Simulation summary

Ni3Te4 in Fd-3m, no. 227
functional: DFT (r2SCAN)
V/N: 21.6 Å3/atom

NaBa4P3O in I4/mcm, no. 140
functional: r2SCAN + SOC
band gap Eg including spin-orbit coupling (r2SCAN): 1.23 eV

ZrTi2Ni9 in R3m, no. 160
functional: DFT (r2SCAN)
zirconium 4d occupation number per atom: 3.4
band center ε_4d − EF of occupied Zr states: -3.44 eV
titanium 3d occupation number per atom: 2.9
band center ε_3d − EF of occupied Ti states: -2.80 eV
nickel 3d occupation number per atom: 8.8
band center ε_3d − EF of occupied Ni states: -2.32 eV

C2H9GeNO in Pnma, no. 62
functional: r2SCAN+rVV10
mean net atomic charge of N from Bader analysis: -0.61 e
mean net atomic charge of H from Bader analysis: -0.09 e
mean net atomic charge of Ge from Bader analysis: 1.66 e
mean net atomic charge of C from Bader analysis: 0.34 e
mean net atomic charge of O from Bader analysis: -0.87 e

TiTa3C2As2 in P3m1, no. 156
functional: DFT (r2SCAN)
absorptive part of the interband relative permittivity at 0.5 eV: 31
absorptive part of the interband relative permittivity at 0.75 eV: 24
absorptive part of the interband relative permittivity at 1 eV: 30
absorptive part of the interband relative permittivity at 1.25 eV: 31
absorptive part of the interband relative permittivity at 1.5 eV: 27
absorptive part of the interband relative permittivity at 2 eV: 22

Ca3Cu6Ga2 in Im-3m, no. 229
functional: DFT (r2SCAN)
R(450 nm): 48 %
R(550 nm): 58 %
R(633 nm): 61 %
R(650 nm): 62 %

Ti2IrAuAl2 in P-6m2, no. 187
functional: DFT (r2SCAN)
11 component of the elastic stiffness tensor in Voigt notation: 296 GPa
12 component of the elastic stiffness tensor in Voigt notation: 152 GPa
13 component of the elastic stiffness tensor in Voigt notation: 94.8 GPa
33 component of the elastic stiffness tensor in Voigt notation: 209 GPa
44 component of the elastic stiffness tensor in Voigt notation: 39.4 GPa

PuTa4O11 in P6322
functional: r2SCAN+U
formation energy from the elements: -3.27 eV/atom